We ran r²SCAN on CeCo2Ge2 in I4/mmm and found that its Ce local moment is -0.83 μB and its Co local moment is 1.05 μB. When orthorhombic GdFe(CN)6·4H2O in Cmcm is calculated with r2SCAN+rVV10, the Gd local moment is 6.89 μB and the Fe local moment is -0.86 μB. We ran r2SCAN+U on tetragonal AmCeLi2Mo4O16 in P-4 and found that its Ce local moment is 0.89 μB and its Am local moment is 5.52 μB. We ran r²SCAN on rhombohedral Fe8Mg3Nb in R3m and found that its Nb local moment is -1.17 μB.